When bis(cyclopentadienyl)dimethylhafnium adsorbed on a full inhibitor layer of pyridine (bound by pyridine → pyridine*; 2.5 per nm²) on Ru(0001) (clean surface) (1.57 nm² cell) is calculated with transition-state theory on rev-vdW-DF2//r²SCAN+rVV10 (remark: not checked against measurements; with estimated vibrations), the Arrhenius E$_a$ for molecular desorption at 250 °C is 0.56 eV, the decadic logarithm of the molecular desorption rate constant in s⁻¹ at 150 °C is 11.1 and the decadic logarithm of the molecular desorption rate constant in s⁻¹ at 250 °C is 12.4.
When the gas-phase dissociative ionization e⁻ + V(vinyl)Cl3 → VCl3 + C2H3⁺ + 2 e⁻ is calculated with CCSD(T)//ωB97X-D3(BJ) (remark: not checked against measurements; some of this molecule's thresholds have a large triples correction), the 0 K thermochemical threshold energy is 10.95 eV.
When gaseous SiH2(NH2)2 (name: diaminosilane) is calculated with ωB97M-V without VV10//ωB97X-D3(BJ), the permanent dipole moment is 0.74 D.
When gaseous ScCl2 (name: scandium dichloride) is calculated with binary-encounter-Bethe (BEB) theory on Hartree-Fock orbitals with an ωB97M-V threshold (remark: not checked against measurements; Hartree-Fock's electronic state may differ from DFT's), the total electron-impact ionization cross section at 8 eV is 0.0136 Å², the total electron-impact ionization cross section at 10 eV is 0.140 Å², the total electron-impact ionization cross section at 12 eV is 0.286 Å², the total electron-impact ionization cross section at 15 eV is 2.08 Å², the total electron-impact ionization cross section at 20 eV is 4.77 Å² and the total electron-impact ionization cross section at 30 eV is 7.82 Å².